Calculated properties

Au5Hf (#12)
functional: r2SCAN meta-GGA
elongation of the equilibrium shape: 1.01
flatness of the equilibrium shape: 1.29
share of the equilibrium shape on its main form of face: 26 %
mean surface energy of the equilibrium shape: 1.083 J/m²
formation energy of a 5 nm particle: -0.141 eV per atom
sphericity of the equilibrium shape: 0.93

Fe7Mo6 (#166)
functional: r2SCAN meta-GGA
elongation of the equilibrium shape: 1.05
flatness of the equilibrium shape: 1
share of the equilibrium shape on its main form of face: 22 %
mean surface energy of the equilibrium shape: 2.776 J/m²
formation energy of a 5 nm particle: 0.412 eV per atom
sphericity of the equilibrium shape: 0.98

Ti3Si (#86)
functional: r2SCAN meta-GGA
elongation of the equilibrium shape: 1
flatness of the equilibrium shape: 1.01
share of the equilibrium shape on its main form of face: 27 %
mean surface energy of the equilibrium shape: 2.07 J/m²
formation energy of a 5 nm particle: -0.263 eV per atom
sphericity of the equilibrium shape: 0.96

Ga2TaHf3 (#42)
functional: r2SCAN meta-GGA
elongation of the equilibrium shape: 1.02
flatness of the equilibrium shape: 1.056
mean surface energy of the equilibrium shape: 2.16 J/m²
formation energy of a 5 nm particle: -0.123 eV per atom
sphericity of the equilibrium shape: 0.96

NiPr5Sb2 (#55)
functional: r2SCAN+rVV10
elongation of the equilibrium shape: 1.01
flatness of the equilibrium shape: 1.187
share of the equilibrium shape on its main form of face: 23 %
mean surface energy of the equilibrium shape: 1.08 J/m²
formation energy of a 5 nm particle: -0.589 eV per atom
sphericity of the equilibrium shape: 0.95

La4Ge2Sb (#122)
functional: r2SCAN meta-GGA
elongation of the equilibrium shape: 1.05
flatness of the equilibrium shape: 1
share of the equilibrium shape on its main form of face: 39 %
mean surface energy of the equilibrium shape: 0.90 J/m²
formation energy of a 5 nm particle: -0.878 eV per atom
sphericity of the equilibrium shape: 0.98

Rb5As2Br2 (#64)
functional: r2SCAN+rVV10
elongation of the equilibrium shape: 1.09
flatness of the equilibrium shape: 1.28
share of the equilibrium shape on its main form of face: 25 %
mean surface energy of the equilibrium shape: 0.27 J/m²
formation energy of a 5 nm particle: -1.084 eV per atom
sphericity of the equilibrium shape: 0.91

Sc2Zr (C2/m)
functional: r2SCAN+rVV10
elongation of the equilibrium shape: 1.01
flatness of the equilibrium shape: 1.075
share of the equilibrium shape on its main form of face: 18 %
mean surface energy of the equilibrium shape: 1.55 J/m²
formation energy of a 5 nm particle: 0.293 eV per atom
sphericity of the equilibrium shape: 0.95

Sc3Te4 (#139)
functional: r2SCAN meta-GGA
elongation of the equilibrium shape: 1.49
flatness of the equilibrium shape: 1
share of the equilibrium shape on its main form of face: 68 %
mean surface energy of the equilibrium shape: 0.357 J/m²
formation energy of a 5 nm particle: -1.276 eV per atom
sphericity of the equilibrium shape: 0.80

KCu4As2 (R-3m)
functional: r2SCAN meta-GGA
elongation of the equilibrium shape: 1
flatness of the equilibrium shape: 1.35
share of the equilibrium shape on its main form of face: 26 %
mean surface energy of the equilibrium shape: 0.672 J/m²
formation energy of a 5 nm particle: -0.129 eV per atom
sphericity of the equilibrium shape: 0.94

InGeSe (R-3m)
functional: r2SCAN+rVV10
elongation of the equilibrium shape: 1
flatness of the equilibrium shape: 5.32
share of the equilibrium shape on its main form of face: 74 %
mean surface energy of the equilibrium shape: 0.29 J/m²
formation energy of a 5 nm particle: -0.329 eV per atom
sphericity of the equilibrium shape: 0.59

Hf4CaN5 (#166)
functional: r2SCAN meta-GGA
elongation of the equilibrium shape: 1
flatness of the equilibrium shape: 1.101
share of the equilibrium shape on its main form of face: 92 %
mean surface energy of the equilibrium shape: 1.47 J/m²
formation energy of a 5 nm particle: -1.704 eV per atom
sphericity of the equilibrium shape: 0.83

Y3S2 (#166)
functional: r2SCAN meta-GGA
elongation of the equilibrium shape: 1.14
flatness of the equilibrium shape: 1
share of the equilibrium shape on its main form of face: 96 %
mean surface energy of the equilibrium shape: 0.76 J/m²
formation energy of a 5 nm particle: -1.657 eV per atom

Sc3AsS2 (#71)
functional: r2SCAN+rVV10
elongation of the equilibrium shape: 1.02
flatness of the equilibrium shape: 1.003
mean surface energy of the equilibrium shape: 0.83 J/m²
formation energy of a 5 nm particle: -1.845 eV per atom
sphericity of the equilibrium shape: 0.81

ZnHf (#221)
functional: r2SCAN meta-GGA
elongation of the equilibrium shape: 1
flatness of the equilibrium shape: 1
share of the equilibrium shape on its main form of face: 40 %
mean surface energy of the equilibrium shape: 2.03 J/m²
formation energy of a 5 nm particle: 0.039 eV per atom
sphericity of the equilibrium shape: 0.98

CrIr3 (Pm-3m)
functional: r2SCAN meta-GGA
elongation of the equilibrium shape: 1
flatness of the equilibrium shape: 1
share of the equilibrium shape on its main form of face: 55 %
mean surface energy of the equilibrium shape: 2.84 J/m²
formation energy of a 5 nm particle: 0.063 eV per atom
sphericity of the equilibrium shape: 0.94

AlHg2AgTe4 (#121)
functional: r2SCAN+rVV10
elongation of the equilibrium shape: 1
flatness of the equilibrium shape: 1.32
share of the equilibrium shape on its main form of face: 49 %
mean surface energy of the equilibrium shape: 0.31 J/m²
formation energy of a 5 nm particle: -0.194 eV per atom
sphericity of the equilibrium shape: 0.90

RhNiAs6 (#12)
functional: r2SCAN meta-GGA
elongation of the equilibrium shape: 1.01
flatness of the equilibrium shape: 1
share of the equilibrium shape on its main form of face: 18 %
mean surface energy of the equilibrium shape: 0.86 J/m²
formation energy of a 5 nm particle: -0.192 eV per atom
sphericity of the equilibrium shape: 0.94

La4As3S (#65)
functional: r2SCAN+rVV10
elongation of the equilibrium shape: 1.02
flatness of the equilibrium shape: 1.003
mean surface energy of the equilibrium shape: 0.78 J/m²
formation energy of a 5 nm particle: -1.816 eV per atom
sphericity of the equilibrium shape: 0.81

Sc4SiTe3 (#13)
functional: r2SCAN+rVV10
elongation of the equilibrium shape: 1.05
flatness of the equilibrium shape: 1.044
share of the equilibrium shape on its main form of face: 51 %
mean surface energy of the equilibrium shape: 0.72 J/m²
formation energy of a 5 nm particle: -1.101 eV per atom
sphericity of the equilibrium shape: 0.85

NiUAs2 (#129)
functional: r2SCAN meta-GGA
elongation of the equilibrium shape: 1
flatness of the equilibrium shape: 1.1
mean surface energy of the equilibrium shape: 1.138 J/m²
formation energy of a 5 nm particle: -0.606 eV per atom
sphericity of the equilibrium shape: 0.95

n = 2 Ruddlesden–Popper Ti2Sr3O7
functional: r2SCAN+rVV10
elongation of the equilibrium shape: 1
flatness of the equilibrium shape: 1.29
share of the equilibrium shape on its main form of face: 39 %
mean surface energy of the equilibrium shape: 1.165 J/m²
formation energy of a 5 nm particle: -3.340 eV per atom
sphericity of the equilibrium shape: 0.89

Tl6Hg (#148)
functional: r2SCAN+rVV10
elongation of the equilibrium shape: 1.04
flatness of the equilibrium shape: 1
share of the equilibrium shape on its main form of face: 29 %
mean surface energy of the equilibrium shape: 0.48 J/m²
formation energy of a 5 nm particle: 0.112 eV per atom
sphericity of the equilibrium shape: 0.96

K3Cu3As2 (R-3m)
functional: r2SCAN+rVV10
elongation of the equilibrium shape: 1
flatness of the equilibrium shape: 1.8
share of the equilibrium shape on its main form of face: 41 %
mean surface energy of the equilibrium shape: 0.58 J/m²
formation energy of a 5 nm particle: -0.256 eV per atom

TiTa2AlC2 (P63/mmc)
functional: r2SCAN meta-GGA
elongation of the equilibrium shape: 1.23
flatness of the equilibrium shape: 1
share of the equilibrium shape on its main form of face: 47 %
mean surface energy of the equilibrium shape: 2.486 J/m²
formation energy of a 5 nm particle: -0.509 eV per atom
sphericity of the equilibrium shape: 0.92

stannite copper cadmium germanium selenide (#121)
functional: r2SCAN+rVV10
elongation of the equilibrium shape: 1
flatness of the equilibrium shape: 1.35
mean surface energy of the equilibrium shape: 0.573 J/m²
formation energy of a 5 nm particle: -0.296 eV per atom
sphericity of the equilibrium shape: 0.94

RuWP (#62)
functional: r2SCAN meta-GGA
elongation of the equilibrium shape: 1.07
flatness of the equilibrium shape: 1.02
share of the equilibrium shape on its main form of face: 37 %
mean surface energy of the equilibrium shape: 2.145 J/m²
formation energy of a 5 nm particle: -0.136 eV per atom
sphericity of the equilibrium shape: 0.95

LuPd2Cu (Pnma)
functional: r2SCAN meta-GGA
elongation of the equilibrium shape: 1.01
flatness of the equilibrium shape: 1.03
share of the equilibrium shape on its main form of face: 20 %
mean surface energy of the equilibrium shape: 1.445 J/m²
formation energy of a 5 nm particle: -0.456 eV per atom
sphericity of the equilibrium shape: 0.97

IrNiZr (#194)
functional: r2SCAN meta-GGA
elongation of the equilibrium shape: 1.1
flatness of the equilibrium shape: 1
share of the equilibrium shape on its main form of face: 23 %
mean surface energy of the equilibrium shape: 2.247 J/m²
formation energy of a 5 nm particle: -0.452 eV per atom
sphericity of the equilibrium shape: 0.98

ZnZr8Hf2Sb5 (#97)
functional: r2SCAN meta-GGA
elongation of the equilibrium shape: 1
flatness of the equilibrium shape: 1.08
share of the equilibrium shape on its main form of face: 26 %
mean surface energy of the equilibrium shape: 1.54 J/m²
formation energy of a 5 nm particle: -0.467 eV per atom
sphericity of the equilibrium shape: 0.98

Ta3Ge2 (P4/mbm)
functional: r2SCAN meta-GGA
elongation of the equilibrium shape: 1
flatness of the equilibrium shape: 1.04
share of the equilibrium shape on its main form of face: 56 %
mean surface energy of the equilibrium shape: 1.708 J/m²
formation energy of a 5 nm particle: -0.102 eV per atom
sphericity of the equilibrium shape: 0.95

InHg2CuS4 (#31)
functional: r2SCAN+rVV10
elongation of the equilibrium shape: 1.51
flatness of the equilibrium shape: 1.047
share of the equilibrium shape on its main form of face: 43 %
mean surface energy of the equilibrium shape: 0.43 J/m²
formation energy of a 5 nm particle: -0.337 eV per atom
sphericity of the equilibrium shape: 0.88